Calculated properties

beta-Si<sub>3</sub>N<sub>4</sub> [#176], native N interstitial, net spin 0 μB at charge -1 and 1 μB at charge -2, in a metastable form at charge -1 by HISS (remark: one charge is never the lowest (negative U); this method missed its lab check) => (2−/−) thermodynamic transition level above the valence band edge 4.93 eV, (2−/−) thermodynamic transition level below the conduction band edge 1.69 eV
α-quartz GeO2 [P3121], interstitial Zn by r²SCAN with HSE06 band edges (remark: a lower state may be missing; the host's gap may be too narrow; the carriers probably lie mostly on the host's atoms) => (0/2+) thermodynamic transition level above the valence band edge 4.06 eV, (0/2+) thermodynamic transition level below the conduction band edge 1.43 eV
Al1 N1, pair made of an Al vacancy and an Y-for-Al substitution, in its lowest form at each charge by DD-r²SCAN (remark: its two charges lie on unlike sites or axes; not checked against measurements) => (3−/2−) thermodynamic transition level above the valence band edge 3.49 eV, d(E<sub>T</sub> − E<sub>V</sub>)/dp, -2/-3 level 22 meV/GPa, pressure coefficient of E<sub>C</sub> − ε(-2/-3) 22 meV/GPa
CH on Se's site in free-standing monolayer 2H-WSe2 by rev-vdW-DF2 (remark: a shallow level, mostly set by the cell's size; depends on the cell's size; such values missed their lab check) => (−/0) thermodynamic transition level above the valence band edge 0.42 eV, (−/0) thermodynamic transition level below the conduction band edge 1.18 eV, (0/-1) transition level referenced to vacuum -4.90 eV
P_S point defect in suspended monolayer 1T-HfS<sub>2</sub> by rev-vdW-DF2 (remark: a carrier spreads over the cell; one charge is never the lowest in HSE06 (negative U); such values missed their lab check) => (0/+) thermodynamic transition level above the valence band edge 0.12 eV, (0/+) thermodynamic transition level below the conduction band edge 1.10 eV, (+1/0) transition level referenced to vacuum -6.40 eV, (−/0) thermodynamic transition level above the valence band edge 0.29 eV, (−/0) thermodynamic transition level below the conduction band edge 0.93 eV, (0/-1) transition level referenced to vacuum -6.23 eV
an extra Cd atom in amorphous SiO2, mean over cells' lowest sites by r²SCAN+rVV10 on r²SCAN geometries (remark: not checked against measurements; a learned potential made the glass) => (+/2+) thermodynamic transition level above the valence band edge 1.89 eV, (0/+) thermodynamic transition level above the valence band edge 2.50 eV
beta-Ga2O3 [C2/m], As on Ga's site, in its lowest form at each charge by r²SCAN (remark: its two charges lie on unlike sites or axes; not checked against measurements) => (0/2+) thermodynamic transition level above the valence band edge 2.21 eV, d(E<sub>T</sub> − E<sub>V</sub>)/dp, +2/0 level 25 meV/GPa, pressure coefficient of E<sub>C</sub> − ε(+2/0) 20 meV/GPa
cubic diamond (C), substitutional Y atom by r²SCAN with HSE06 band edges (remark: not converged with the cell's size; less sure for a partly filled d or f shell; the host's gap may be too narrow; this method missed its lab check) => (0/+) thermodynamic transition level above the valence band edge 1.16 eV, (0/+) thermodynamic transition level below the conduction band edge 4.13 eV, (−/0) thermodynamic transition level above the valence band edge 2.48 eV, (−/0) thermodynamic transition level below the conduction band edge 2.81 eV